formula  space group  system  functional  wavenumber of the lowest-lying optical phonon at the Brillouin zone centre (negative if imaginary) [1/cm]
TiSiC₂  #156  -  MACE-MPA-0+D3(BJ) (machine-learned potential)  90.37
Cd₂SeTe  #160  -  revPBE+D3(BJ)  25.31
InGa₃Se₃S  #156  under uniaxial strain of +1.5% in the [0001] direction  PBE+D3(BJ)  16.47
YSc₂GaN₄  #139  -  PBEsol  -153.2
Ir₂GaBi  #187  -  PET-OMAD-S (machine-learned potential)  84.47
geikielite (magnesium titanate)  #148  external pressure of 2.5 GPa  rigid-ion Morse (force field)  223.1
AuGaNBr  R3m  -  PET-OMAD-S (machine-learned potential)  -61.16
Sr₂PbSnO₆  #87  -  LDA  -103.2
GaAlSb₂  #160  -  MACE-MPA-0 (machine-learned potential)  50.08
Zr₃Sn₃N₈  #174  -  PBE  56.11
MgCu₂PbTe₄  #82  -  PET-MAD-S 1.6 (machine-learned potential)  47.79
WRuSi  P-62m  -  PET-OMat-S (machine-learned potential)  85.61